When gaseous Cu(nacnac) (nacnac: N,N'-dimethyl-2,4-pentanediiminato) is calculated with PBE0-D3(BJ), the Cu-N internuclear separation (center-ligand) is 1.844 angstrom, the partial charge on the central Cu from IAO population analysis is 0.63 e and the atoms-in-molecules (AIM) charge of the central Cu atom is 0.57 e. We ran rev-vdW-DF2//r2SCAN+rVV10 on the removal of one surface atom as AlF3(g) on initially clean (10-10) surface of AlN after 2.2 N per nm² have each been replaced by 3 F (0.93 nm² cell) (remark: not checked against measurements; an upper bound) and found that its lowest-energy removal cost among the sites examined, any ligands taken off the surface is 7.16 eV. When gaseous SOF⁺ (singlet, cation of: fluorooxosulfur) is calculated with ωB97X-D3(BJ), the Hirshfeld charge on S is 0.90 e, the Hirshfeld charge on O is 0.01 e and the Hirshfeld charge on F is 0.08 e. We ran r2SCAN+rVV10 on the reaction Ru(tmm)(CO)3 → C7H5O3Ru* + H* (by C-H scission, with the H going to the surface's N; Ru(tmm)(CO)3 = tricarbonyl(trimethylenemethane)ruthenium) on bare TiN(100) surface (1.16 nm² cell) and found that its Bader net atomic charge of the reacting Ti at the saddle point is 1.87 e, its Bader net atomic charge of the reacting N at the saddle point is -1.75 e, its Bader net atomic charge of the reacting C at the saddle point is -0.50 e and its Bader net atomic charge of the reacting H at the saddle point is 0.35 e. We ran LAK with a full core hole on r2SCAN geometries on an O atom (neighbours Zn at 1.97 Å (which has 4 O), In at 2.11 Å (5 O), In at 2.16 Å (6 O), In at 2.52 Å (6 O)) in amorphous In-Ga-Zn oxide (In:Ga:Zn = 5:1:3) (defect-free, quenched sample 1, 1 eV broadening, energy scale calibrated to ZnO's measured peak) (remark: not checked against measurements; a learned potential made the glass) and found that its absolute height of the 1st of 3 peaks in the oxygen K-edge absorption spectrum is 0.89 Mb, its O K-edge absorption cross section at the 2nd of 3 peaks is 0.90 Mb and its σ_abs at the 3rd of 3 O K-edge peaks is 0.43 Mb. When the gas-phase reaction ZrCl3(OSiH3) → ZrCl2(OSiH3) + Cl is calculated with CCSD(T)//PBE0-D3(BJ) (remark: not checked against measurements), the bond dissociation enthalpy at 298 K is 478.8 kJ/mol. When H2O adsorbed on GaN(10-10), with one OH on each top Ga and one H on each top N (coverage 1.01 per nm², intact) is calculated with r2SCAN+rVV10 (remark: not checked against measurements), the E_ads (negative for stable adsorption) is -0.68 eV. When a C atom (bonded to 3 H and C; one of 2 alike) of gaseous (bis(trimethylsilyl)amido)diethylindium (InEt2(hmds)) (isolated molecule) is calculated with PBEsol ΔSCF on r2SCAN+rVV10 geometries (remark: its lab check passed, but lacked some of these elements), the C 1s binding energy (referenced to the vacuum level, calibrated to one measured line) is 290.23 eV and the C 1s binding energy shift relative to C bonded to 4 H in gas-phase CH4 is -0.61 eV. When the reaction Al(N(CH3)2)2(CH3)* → Al(N(CH3)2)(CH3)* + N(CH3)2* on Al-terminated γ-TiAl(110) is calculated with rev-vdW-DF2 (remark: this method puts whole depositions too far uphill), the energy change of the surface reaction, each species adsorbed on its own is 0.10 eV. We ran B2GP-PLYP-D3(BJ)//ωB97X-D3(BJ) on e + Sn(SiCl3)Cl3 → Cl + Sn(SiCl3)Cl2+ + 2e (dissociative ionization, gas phase) (remark: not checked against measurements) and found that its reaction threshold energy from thermochemistry at 0 K is 11.33 eV. We ran HSE06 ΔSCF on r2SCAN geometries on Si on B's site in h-BN in P63/mmc (at the measured lattice, charge +1, atom: B with 3 N at 1.43 to 1.53 Å, 2.7 Å from the defect) (remark: such values missed their lab check, which had only other elements) and found that its B 1s core-level binding energy shift from the defect-free crystal is 1.63 eV. We ran harmonic transition-state theory on optB88-vdW//rev-vdW-DF2 on bond scission in TiI4* yielding TiI3* + I* on Si-terminated TiSi(210) (axes chosen so that b < c < a) (remark: the same calculation in rev-vdW-DF2 missed its lab check on barriers) and found that its log10 k_f(200 °C) in s⁻¹ is 12.2, its log10 k_f(300 °C) in s⁻¹ is 12.2, its log10 k_f(400 °C) in s⁻¹ is 12.3, its log10 of the reverse rate constant in s⁻¹ at 300 °C, per site at unit coverages is 10.3 and its log₁₀ of the surface reaction probability per collision from the gas phase at 300 °C is 0.0. When N occupying the oxygen site in amorphous 1:3:2 In-Ga-Zn oxide (at an O site originally bonded to Ga at 1.87 Å, Ga at 1.87 Å, Ga at 1.88 Å) is calculated with hybrid DFT (HSE06) (remark: a learned potential made the glass; not checked against measurements, and a related check on crystals missed; a single hole may be bound too weakly; one site in one model), the effective correlation energy U is 0.76 eV. We ran r2SCAN+rVV10 on the P21/c monoclinic phase of HfO2 with Ba dopants at 6.25% of cation sites and charge-neutralizing O vacancies at 3.12% of sites (clamped to the polar phase's (001) plane at +2% biaxial strain, in its own lowest orientation, one quasi-random Hf30Ba2O62 cell) (remark: not checked against measurements; the monoclinic phase is strongly distorted) and found that its shortest edge length of the pseudo-cubic unit cell is 5.114 angstrom, its intermediate-length cell edge in the pseudocubic setting is 5.144 angstrom and its pseudocubic long-axis length is 5.384 angstrom. When site-exchange disorder in LuAl3 in No. 221 (long-range order parameter 0.00, where 1 is ordered and 0 random) is calculated with DFT (PBEsol) (remark: the lattice partly rebuilt itself on relaxing; a cell changed shape, which a film might not allow), the crystal density is 5.49 g/cm³ and the volume dilatation referred to a perfect lattice of as many sites (uncertain by no less than 0.5 percentage points) is 7.0 %. We ran r2SCAN on r2SCAN+rVV10 geometries on the pristine gold (111) substrate (remark: the real surface's full reconstruction is left out) and found that its work function φ is 5.20 eV.